Computed values

r2SCAN+rVV10 gives a surface Ir atom (bonded to 9 Ir, and to Si of the adsorbate; 1.2 Å below the adsorbate-free surface's top heavy atom) beside reacted Si2Cl6 (split into Cl2Si (on Ir and O), Cl3OSi (with O from the slab, on Ir) and Cl (on Ir)) on (2×2) phase of fcc-site O on Ir(111) at 1/4 ML coverage (adsorbed at a surface density of 0.98 × 10¹⁴ per cm²) (remark: other products may be lower) a min. Ir-Ir bond distance of 2.69 Å, a length of the longest iridium–iridium bond of 2.75 Å and an Ir–Si bond length to the adsorbate of 2.30 Å.